First-principles data

thermal ALD of Mo on Mo(110) from MoI4, then AlH3(N(CH3)3), doses: 10 Pa for 2 s then 100 Pa for 10 s, with 5 s purges by a mean-field microkinetic model on optB88-vdW//rev-vdW-DF2 (worse than guessing on published processes) (remark: this model missed its lab check; some by-products' volatility is assumed; saturation is unsure, as dense layers rebuild the surface; the cycles deposit an excess of the co-reactant's metal, off the film's composition; the co-reactant alone keeps depositing its own metal; the outcome rests on a by-product's vapour pressure, which is very unsure) → net Mo growth per cycle at 100 °C 17 atoms/nm²